Simulation summary

wurtzite gallium(III) nitride (P6<sub>3</sub>mc, No. 186), vacant Ga site paired with Sn replacing Ga, charge 0, spin 1, about Cs symmetry, nucleus: Ga with 4 N at 1.92 to 1.96 Å, 1.92 Å from the atom with the most spin, mean of 2 alike by PBEsol on HSE06 geometries (remark: the isotropic part lacks core polarization) => gallium-69 contact hyperfine constant -42.6 MHz, ⁶⁹Ga anisotropic hyperfine parameter b (A∥ = a + 2b) 0.71 MHz